First-principles data

formula; space group; theory; result
Na3LiMn2O6; C2/m; HSE06 hybrid DFT; maximum absolute site-projected moment within Mn spheres 2.68 μ_B
monoclinic LaSb3Te6; P2_1/m; r2SCAN+rVV10; "electron effective mass me* at 3° from a 0.25 m_e; electron mass parallel to the b-axis 0.45 m_e; effective electron mass at 3° to the ab-plane normal 1.8 m_e"
orthorhombic ZrMnGa; Amm2; r2SCAN meta-GGA; heat of formation -0.44 eV per atom
orthorhombic Tl3AsS4; Pnma; r2SCAN+rVV10; "n(Tl 6s) per atom summed over filled states 1.9; occupied Tl 6s band centre relative to the VBM -4.07 eV; n(Tl 6p) per atom summed over filled states 0.9; n(As 4s) per atom summed over filled states 1.4; occupied As 4s band centre relative to the VBM -13.00 eV; n(As 4p) per atom summed over filled states 2.7"
CaCo9Si4; I4/mcm; r2SCAN meta-GGA; calculated band gap 0.00 eV
Rh3Bi2As; Cmc21; r2SCAN meta-GGA; "CIELAB lightness 78; CIELAB a* (+ red, − green) 0.00; CIELAB b* (+ yellow, − blue) 0.00; CIELAB chroma C* 0.00"
Na3MnZr2Se6; C2/m; r2SCAN meta-GGA; "EFG tensor eigenvalue Vzz for Mn -0.44 ×10²¹ V/m²; (Vxx − Vyy)/Vzz at the Mn site 0.16; absolute value of the nuclear quadrupole coupling constant of manganese 3.48 MHz; frequency of the uppermost Mn NQR line 1.04 MHz; EFG tensor eigenvalue Vzz for Zr -1.20 ×10²¹ V/m²; (Vxx − Vyy)/Vzz at the Zr site 0.02"
trigonal LuAg2ScO4; P-3m1; r2SCAN meta-GGA; average volume per atom 14.7 Å³/atom